According to DFT-LDA, Ca₈Co in Fm3̄m, no. 225 (+1.5% strain along [110], no Poisson relaxation) (remark: doubtful) has a density of states within about 0.2 eV of the Fermi energy of 0.816 states/eV per atom.
According to v2-sregTM, AgPd₈ in I4/mmm, no. 139 (under biaxial strain of +3.6% in the (001) plane) has a density of states within about 0.2 eV of the Fermi energy of 1.748 states/eV per atom.
At the HISS level, NbPd₈Ti in P4/m, no. 83 (at 6 GPa) shows a density of states within about 0.2 eV of the Fermi energy of 0.582 states/eV per atom.
According to GGA-PBEsol, Co₃Fe₂Ga in Cmmm, no. 65 has a density of states within about 0.2 eV of the Fermi energy of 0.457 states/eV per atom, a spin polarization ratio near the Fermi energy of -11.34 % and a maximum local spin moment of 2.740 Bohr magnetons.
According to rSCAN, HfN₂Nb₃ in P4mm, no. 99 (constrained to the HfW₃N₂ lattice) has a density of states within about 0.2 eV of the Fermi energy of 0.585 states/eV per atom.
At the r2SCAN-L level, MnPd₆Ta in P4/mmm, no. 123 shows a density of states within about 0.2 eV of the Fermi energy of 0.273 states/eV per atom, a spin polarization ratio near the Fermi energy of 27.80 % and a maximum local spin moment of 4.103 Bohr magnetons.
At the r2SCAN+rVV10 level, Cu₃Mo₃Rh₂ in R32, no. 155 shows a density of states within about 0.2 eV of the Fermi energy of 0.732 states/eV per atom.
According to DFT-LDA, Pd3Au3In2 in Pmmm (-1.5% uniaxial strain along [001]) (remark: doubtful: the k-mesh, or the interpolation on it, may be too coarse) has a density of states within about 0.2 eV of the Fermi energy of 0.387 states/eV per atom.